Calculated properties

CaSb(10-10) surface (space group P63/mmc), t_film = 12.3 Å by GAM (remark: doubtful) → work function φ 3.19 eV
Nb8Ni (space group I4/mmm), (110) surface, 20.3 Å film by HSEsol → work function φ 4.78 eV
Cr4Ru, thin film exposing the (100) face, ~10 Å thick ({210} of the parent cubic lattice), outermost Cr replaced by W by BEEF-vdW → work function φ 4.50 eV
GdP5(0 0 1) surface (space group P21/m), t_film = 5.2 Å by HSE06 (remark: doubtful: the cells may differ in a second way, such as a distortion that only some of them made, so their differences needn't come from the stated change) → work function φ 4.85 eV